## monoclinic O2Zr, Mg_Zr-F_O pair, charge 0, spin 1/2, on the O site with 3 Zr at a mean 2.09 Å, about C1 symmetry, nucleus: Zr with 7 O at 2.05 to 2.25 Å, 2.25 Å from the atom with the most spin
HSE06 hybrid DFT results
remark: this charge is never the stable one; the isotropic part lacks core polarization
⁹¹Zr anisotropic hyperfine coupling constant b (A∥ = a + 2b): 0.46 MHz